DFT-r2SCAN run on Hf3CoGa3 in C2/m finished: electrons per atom (filled shells, Ga 4p) = 2.5, band centre from the Fermi level (filled shells, Ga 4p) = -2.83 eV
DFT-r2SCAN run on Ba2ZrO4 in Pbam finished: electron effective mass = 0.67 electron masses
DFT-r2SCAN run on CuPtO3 in Cmmm, no. 65 (remark: elastically unstable) finished: elastic constant (C44) = -18.8 GPa, elastic constant (C55) = 49.7 GPa, elastic constant (C66) = 94.1 GPa
DFT-r2SCAN run on RbVWO6 in P312, no. 149 finished: nearest neighbours (V–O) = 1.87 Å, nearest neighbours (W–O) = 1.91 Å, nearest neighbours (Rb–O) = 2.91 Å